When NiSi2 in Fm-3m is calculated with revPBE (remark: doubtful: it includes the strain energy of another functional's geometry), the formation enthalpy is -0.28 eV atom⁻¹. In experiments on it, the formation enthalpy is -0.299 eV/atom (CaF2 type). We ran SevenNet-0 (machine-learned potential) on TiMo in Cmmm and found that its formation enthalpy is -0.27 eV atom⁻¹. When CdCl2 in R-3m is calculated with LDA, the formation enthalpy is -1.32 eV atom⁻¹. As measured, CdCl2 (R-3m) has a formation enthalpy of -392 kJ/mol (trigonal). When In3LuGa4O12 in R3 is calculated with PBEsol, the formation enthalpy is -1.91 eV atom⁻¹. When a sheet of ordered SnS0.5Se1.5 in P2_1/m (thickness 1 layer) is calculated with PBEsol+D3(BJ) (remark: doubtful: it includes the strain energy of another functional's geometry), the formation enthalpy is -0.28 eV atom⁻¹. When Al6GaInB4As12 in P1 is calculated with PBEsol (remark: doubtful: it includes the strain energy of another functional's geometry), the formation enthalpy is -0.09 eV atom⁻¹. When a sheet of Si3H in P-3m1 (1 layer) is calculated with LDA (remark: doubtful: it includes the strain energy of another functional's geometry), the formation enthalpy is 0.03 eV atom⁻¹. When ordered Ge0.5Si0.5O2 in C2 is calculated with revPBE+D3(BJ) (remark: doubtful: it includes the strain energy of another functional's geometry), the formation enthalpy is -2.11 eV atom⁻¹. When HfNb3O8 in Pmmm is calculated with PBEsol (remark: doubtful), the formation enthalpy is -2.85 eV atom⁻¹. When Na2KAsO4 in I-42m is calculated with SevenNet-l3i5 (machine-learned potential), the formation enthalpy is -1.73 eV atom⁻¹. When Y3ScGaInN6 in Cm is calculated with PET-MAD-S 1.6 (machine-learned potential), the formation enthalpy is -1.35 eV atom⁻¹. When GeSb2Se2Te2 in R-3m is calculated with SevenNet-l3i5 (machine-learned potential), the formation enthalpy is -0.05 eV atom⁻¹. We ran PET-OMAD-S (machine-learned potential) on ZnHgBeTe3 in Cm and found that its formation enthalpy is -0.28 eV atom⁻¹. When CdZn2Mg3S3Se3 in P31m is calculated with PBE+D3(BJ), the formation enthalpy is -1.04 eV atom⁻¹. When SrCl2 in Pnnm is calculated with PBEsol, the formation enthalpy is -2.50 eV atom⁻¹. Experimentally, SrCl2 (Fm-3m) has a formation enthalpy of -826.8 kJ/mol. We ran r²SCAN on GaAl5P4Sb2 in Cm and found that its formation enthalpy is -0.47 eV atom⁻¹. We ran revPBE on AlGa5Ru6 in Pmmm (remark: doubtful: it includes the strain energy of another functional's geometry) and found that its formation enthalpy is -0.34 eV atom⁻¹. We ran MACE-MPA-0+D3(BJ) (machine-learned potential) on Sb2Se3 in Pnma and found that its formation enthalpy is -0.29 eV atom⁻¹. Experimentally, it has a formation enthalpy of -127.6 kJ/mol, or -0.2645 eV/atom (orthorhombic, 298 K). When ordered Hg0.5Zn0.5S in P3m1 is calculated with PET-OMat-S+D3(BJ) (machine-learned potential), the formation enthalpy is -0.50 eV atom⁻¹. When Si8C7Ge in Pm is calculated with PET-MAD-S 1.6 (machine-learned potential), the formation enthalpy is -0.09 eV atom⁻¹. We ran PBEsol on VLi6Br2Cl6 in Fm-3m (remark: doubtful: it includes the strain energy of another functional's geometry) and found that its formation enthalpy is -1.68 eV atom⁻¹. When AlGa5N6 in P31m is calculated with PBEsol+D3 (remark: doubtful: it includes the strain energy of another functional's geometry), the formation enthalpy is -0.95 eV atom⁻¹. When Pb2Pd in I4/mcm is calculated with LDA, the formation enthalpy is -0.20 eV atom⁻¹. When SnPb3Te4 in P4/mmm is calculated with PBE, the formation enthalpy is -0.38 eV atom⁻¹.